First-principles data

α-cristobalite SiO2(101) surface with 4.9 single silanol groups per nm², band of the antisymmetric C-H stretch of CH3 bonded to Si (6 modes per cell) at the reacting site before the step O-SiMe3* + SiH(NMe2)3 → O-SiH(NMe2)2* + SiMe3(NMe2) (earlier: SiMe3(NMe2) binds at O-H and loses NMe2 as HNMe2), 1.6 nm² cell | r2SCAN+rVV10 (remark: such values missed their lab check in r2SCAN+rVV10) | harmonic wavenumber (intensity-weighted mean) 3094 cm-1 | anharmonic wavenumber (Morse estimate) 2968 cm-1 | harmonic wavenumber with D in place of H 2288 cm-1